Computed values

* triclinic mercury plutonium chloride (Hg2PuCl8) (P-1): r2SCAN+rVV10 formation energy -1.39 eV per atom
* triclinic C14H15NO2S (P-1): r2SCAN+rVV10 formation energy -0.14 eV per atom
* monoclinic lithium chromium vanadium oxide (Li3CrV4O8) (C2/m): r2SCAN+U formation energy -2.38 eV per atom
* hexagonal Sc3Mg3Pt2Au intermetallic (P-62m): r²SCAN formation energy -0.83 eV per atom
* monoclinic cesium lithium barium iodide (CsLiBaI4) (P21/m): r2SCAN+rVV10 formation energy -1.79 eV per atom
* ThRe4Si2 (Pnnm): r²SCAN formation energy -0.54 eV per atom
* W3Fe3C (Fd-3m): r²SCAN formation energy 0.04 eV per atom
* SrCo2Ge2 (I4/mmm): r²SCAN formation energy -0.36 eV per atom
* rhombohedral KCePo2 (R-3m): r2SCAN+rVV10 formation energy -1.40 eV per atom
* monoclinic Na2SrI2Br2 (C2/m): r2SCAN+rVV10 formation energy -1.81 eV per atom
* BaNi2Sb2 (I4/mmm): r²SCAN formation energy -0.58 eV per atom
* trigonal strontium magnesium gold germanide (SrMgAu2Ge2) (P-3m1): r²SCAN formation energy -0.55 eV per atom
* monoclinic Sr2Ga2Al3 intermetallic (C2/m): r²SCAN formation energy -0.33 eV per atom
* cubic YTaRu2 intermetallic (Fm-3m): r²SCAN formation energy -0.37 eV per atom
* monoclinic sodium scandium neptunium telluride (Na2ScNpTe4) (P2/m): r2SCAN+rVV10 formation energy -1.36 eV per atom
* monoclinic copper palladium oxide (Cu2Pd3O8) (C2/m): r²SCAN formation energy -0.52 eV per atom